First-principles data

Formula; Symmetry; System; Method; Remark; Result
monoclinic ZrO2; P21/c; La on Zr's site next to Nb on Zr's site, charge +1, spin 1/2, about C1 symmetry, nucleus: Nb with 7 O at 1.87 to 2.30 Å, part of the defect, 4.65 Å from the atom with the most spin; DD-PBE0 on HSE06 geometries; "not checked against measurements; a lower, rearranged state exists; the sign means little, as η is near 1"; ⁹³Nb quadrupolar coupling constant (C_Q) -76.6 MHz
ordered Ga0.75Al0.25P; P-43m, cubic; silicon-on-phosphorus substitution, ordered alloy, under the most favorable growth conditions for the defect, Δμ_Si = 0 eV and Δμ_P = -1.05 eV relative to the elemental phases; r2SCAN with HSE06 band edges; "the defect may not keep this charge in a larger cell; not checked against measurements"; E_f(q = +1, E_F = E_VBM) 1.91 eV
bilayer of GaSe-type In2SSe (S-In-In-Se from the bottom) on InSe with its upper layer shifted 1/6 of the cell's long diagonal from AbbA AccA stacking; -; sites lettered from the bottom, anions in capitals, strained to a common lattice, AbbA BaaB is at 1/3; r2SCAN+rVV10; not checked against measurements; "relative energy with respect to AbbA BaaB stacking 56.42 meV per unit cell; van der Waals gap (distance between facing atomic planes) 3.500 Å; potential step ΔV (upper minus lower vacuum) 167.9 mV"
Au; Fm-3m, cubic; substitutional lithium impurity; RPBE on r2SCAN geometries; not checked against measurements; solution energy of Li relative to bulk Li -1.41 eV
Ga–P bond cleavage in Ga(OH)2(H2O)-PH2 (a cluster model of GaP) by H3PO4 in aqueous solution; -; 1 additional explicit water molecule(s), 1 M etchant, pathway starting with coordination of the new group to the metal; ωB97M-V/SMD//B3LYP-D4; "this method missed its lab check; includes the metal's uptake of water; the metal may hold too few waters"; "complexation free energy at 25 °C (reactant complex minus separated reactants) -28.6 kJ/mol; ΔG‡(TS1) vs. separated reactants (Ga–O formation, 25 °C) 2.8 kJ/mol; free-energy difference at 25 °C (first intermediate, with the bond intact and a non-water entering group attached to the metal, minus separated reactants) -39.0 kJ/mol; Gibbs energy ΔG at 25 °C of transition state 2 (2 hydrogen transfers) referenced to infinitely separated reactants 24.5 kJ/mol; Gibbs free energy change at 25 °C from the separated reactants to the second intermediate, with the bond intact and a new non-water ligand on the metal center -23.6 kJ/mol; free energy of the product complex with respect to the isolated reactants at 25 °C -41.7 kJ/mol"
MgAl2O4 spinel; Fd-3m, cubic; erbium-on-aluminum substitution; HSE06; this charge state isn't settled; "nearest-neighbour Er–O distance, charge state 0 2.17 Å; Er displacement from the ideal lattice site, charge state 0 0.00 Å"
amorphous Ga2O3; -; "O atom (bonded to 3 Ga; 2.54 Å from the defect) at an O vacancy holding one H (charge -1; as H on metal; the missing O was bonded to 3 Ga; nearest metals Ga at 1.5 Å, Ga at 1.8 Å, Ga at 2.2 Å, Ga at 3.3 Å and Ga at 3.4 Å)"; HSE06 on r2SCAN geometries; "such values missed their lab check; a learned potential made the glass; metals trap two of the electrons"; C_Q(¹⁷O) 6.54 MHz
(100)-oriented Si0.5Ge0.5 with a bare surface (tilted dimers, p(2×2) superstructure); -; "surface Si atom (bonded to 2 Si and Ge, and to N of the adsorbate; 0.6 Å below the adsorbate-free surface's top heavy atom) beside intact adsorbed Hf(NMe2)4, 0.82 nm⁻² coverage"; r2SCAN+rVV10; "one random arrangement of the alloy; a bond of the surface opens"; "minimum bond distance r_min(Si–Si) 2.35 Å; d_max(Si–Si) 2.36 Å; Si-Ge bond distance 2.45 Å; Si(surface)-N(adsorbate) bond distance 1.85 Å"
second intermediate in the aqueous cleavage of the Ge-O bond of Ge(OH)3-OSiH3 (a cluster model of SiGe's oxide) by acid hydrolysis with H3O⁺; -; "4 further explicit waters, etchant at 1 mol/L, associative path; at this point: adduct"; B3LYP-D4/C-PCM; -; Ge–O(leaving group) distance 1.964 Å
MoH2Cp2* → MoH2(Cp)* + (Cp)* on Mo(321) at a H precoverage of 10.8 nm⁻²; -; 1.67 nm² surface supercell; r2SCAN+rVV10//rev-vdW-DF2; the same calculation in rev-vdW-DF2 missed its lab check on clean surfaces' barriers; "transition-state level on the energy profile, with the gas-phase reactant as zero -3.49 eV; change in transition-state energy from the clean surface, with both energies relative to the gas 1.57 eV"
low-cristobalite SiO2(101) with 4.9 single silanol groups per square nanometre; -; "reaction O-SiH2Me* + O3 → O-SiHMe(OOOH)* (oxidant's insertion; following O-H* + SiH3Me → O-SiH2Me* + H2; the grafted Si is bonded to one O of the surface), surface cell area 1.63 nm²"; transition-state theory on rev-vdW-DF2//r2SCAN+rVV10; "not checked against measurements; its electronic state is in doubt; one determinant describes ozone poorly"; "log10 of the rate constant in s⁻¹ from the adsorbed state at 300 °C 10.3; log10 of the rate constant in s⁻¹ from the adsorbed state at 400 °C 10.4"
an O vacancy with added NH near the interface of amorphous Al2O3 on monolayer MoS2; -; 1.5 Å into the amorphous Al2O3 from interface 1; HSE06+D3(BJ); one site in one model; "net spin magnetic moment in charge state +1 1 Bohr magnetons; largest atomic Hirshfeld spin population, on N, charge state +1 0.78 Bohr magnetons"
Σ3 (111)[1-10] symmetric tilt GB of CsCl-prototype RhAl; -; laterally clamped tension normal to the boundary at 0 K, bicrystal with 28 sites, least width 4.2 Å, boundary spacing 12 Å, 450 eV energy cutoff, clean bicrystal length as gauge length, tension counted positive; PBEsol; not fully relaxed; normal stress at 15% strain 9.6 GPa
the reaction Al(C2H5)3F* → Al(C2H5)3* + F* on Al-terminated D023-ZrAl3(110); -; -; RPBE//rev-vdW-DF2; further bonds break past the saddle; activation energy (E_a) relative to the adsorbed reactant state 0.90 eV
Ta4N3; I4/mmm, tetragonal; lithium-on-tantalum substitution, ordered-vacancy NaCl-type structure, most stable of the symmetry-inequivalent sites; optB86b-vdW on r2SCAN geometries; not checked against measurements; solution energy of Li relative to bulk Li and bulk Ta -0.44 eV
CH3 on the Si-terminated tetragonal WSi2(112) surface at an initial O coverage of 12.9 atoms/nm²; -; 1.24 nm² surface supercell; optB88-vdW//rev-vdW-DF2; "the same calculation in rev-vdW-DF2 missed its lab check on clean surfaces; the surface itself rearranges; may include a further rebuilding of the surface"; "adsorption energy E_ads (negative = bound) -2.62 eV; coverage-induced change in adsorption energy from the clean surface (positive if weaker) 0.25 eV"